DFT results

## RhPtAl2 (P4/mmm), biaxially strained by -2.25% in the (001) plane
PBEsol results
density of states within about 0.4 eV of the Fermi energy: 0.482 states/eV per atom